We ran MACE-MPA-0+D3(BJ) (machine-learned potential) on HfPt₄S₄Se₆ [Cm, #8] and found that its volume is 21.1 Å³/atom.
We ran PBEsol on WSi₃O₈ [Immm, #71] and found that its volume is 8.8 Å³/atom.
When VInO3 [R3c] is calculated with MACE-MPA-0 (machine-learned potential), the volume is 11.7 Å³/atom.
When Ga₆NP₄As [R3, #146] is calculated with PBEsol, the volume is 18.7 Å³/atom.
When Sc₆CoNiIn₄ [I4/mmm, #139] is calculated with r2SCAN, the volume is 20.2 Å³/atom.
When HgSnBi₂ [R-3m, #166] is calculated with rev-vdW-DF2, the volume is 31.8 Å³/atom.
When RbIrTe₂ [R-3m, #166] is calculated with PBEsol, the volume is 28.5 Å³/atom.
When Ca5Mg4Al [P4/mmm] is calculated with PBEsol, the volume is 29.0 Å³/atom.